Simulation summary

Formula, Symmetry, Case, measured, Theory, Remark, Result
Pb5Se4Te, C2/m, "(100) surface, 12.6 Å film", -, PBEsol, -, surface energy 0.44 J/m²
SrCuNiAs2, I-4m2, "Ge substituting for As, 1 in 10", -, PBE, -, substitution energy 0.29 eV
rhombohedral Pb2SeTe (11-20) surface, R-3m, t_film = 8.8 Å, -, PBE, -, ionization energy 4.65 eV
tetragonal In3As2Sb, I-4m2, "Se(Sb) defect, substitution level 1/5", -, PBE, -, calculated gap between filled and empty levels 0.000 eV
hexagonal TiCs2PCl (11-20) surface, P-6m2, t_film = 8.5 Å, -, r²SCAN, doubtful, work function 1.61 eV
orthorhombic Ni5Pt, Pmmm, -, -, PBE, -, calculated band gap 0.00 eV
ThTc2Si2, I4/mmm, "neutral Tc vacancy, under +1.6% of biaxial strain in the (001) plane (on the ordered crystal's own axes), 25-atom cell, from the pure elements", -, r²SCAN, -, formation energy 1.77 eV
ScVS2Se2, P3m1, "neutral S vacancy (next to 3 Sc), 24-atom cell, from the pure elements", -, MACE-MPA-0 (machine-learned potential), doubtful: it includes the strain energy of another functional's geometry, formation energy 0.68 eV
tetragonal TlSe, I4/mcm, "(101) surface, 10.8 Å film", bulk TlSe (I4/mcm): band gap = 0.74 eV (298 K), r²SCAN, -, calculated band gap 0.89 eV
rhombohedral BiSbTe3, R3m, "free-standing 2D crystal, number of layers: 2", -, HSE06, doubtful, ionization energy 4.95 eV
SiC, P3m1, "P substituting for C (site 1 of 5), 1 in 20", -, PBE, doubtful, net spin moment of the cell 0.125 μB; largest spin moment on one atom 0.005 μB
Nb2TeSSe2, -, free-standing 2D crystal, -, r²SCAN, doubtful, work function 5.04 eV
stishovite (silicon(IV) oxide), P4_2/mnm, "(001) face, t_film = 8.1 Å", SiO2 (amorphous): ionisation energy = 9.4 eV, revPBE, -, ionization energy 6.70 eV
Cd3S2Se, Imm2, "(010) surface, 6.3 Å film", -, r²SCAN, -, electron affinity 3.97 eV
purple plague (gold dialuminide), -, "(111) face, t_film = 10.4 Å", -, LDA, -, surface energy 1.30 J/m²
β-divanadium pentoxide, -, "free-standing 2D crystal, number of layers: 2", bulk V2O5 (Pmmn): band gap = 2.35 eV, r²SCAN, -, calculated band gap 1.85 eV
hexagonal gallium monophosphide (11-20) surface, -, t_film = 5.7 Å, "GaP (zinc-blende, F-43m): surface energy = 1.9 J/m² ((110) face)", rSCAN, doubtful: it includes the strain energy of another functional's geometry, surface energy 0.85 J/m²
rhombohedral thallous hexafluorophosphate, R-3m, "Cd(Tl) defect, at a (0001) biaxial strain of -1% (ordered structure's axes), site fraction 1/4", -, PBEsol, -, lattice constant a 5.297 Å; lattice constant c 14.60 Å; mean distance from the doped site to its 12 nearest neighbours 3.030 Å; change in volume per atom -1.138 %
tetragonal lanthanum carbide (001) surface, -, t_film = 16.3 Å, -, r2SCAN+D3(BJ), -, density of states within about 0.2 eV of the Fermi level 0.356 states/eV per atom
rhombohedral Al7P3As2Sb2, R3m, -, -, optB88-vdW, -, calculated widest gap near the Fermi level 0.443 eV; calculated gap between filled and empty levels 0.443 eV
Si2GeSn, P3m1, "(11-20) surface, 4.1 Å film, hydrogen-capped", -, PBEsol, -, electron affinity 2.73 eV
monoclinic Hf2GeSi3 (100) surface, C2, t_film = 4.4 Å, -, PBEsol, -, density of states within about 0.2 eV of the Fermi level 0.564 states/eV per atom
VSe2, -, sheet, -, WC, "doubtful: the average over energy may be far from the value at the Fermi level itself, and can even change the other way", spin polarisation near the Fermi level 2.06 %
rhombohedral InSc2YN4, R3m, "ε_biaxial = -2.4%, strain plane (0001)", -, r2SCAN+rVV10, -, calculated widest gap near the Fermi level 0.867 eV; calculated gap between filled and empty levels 0.867 eV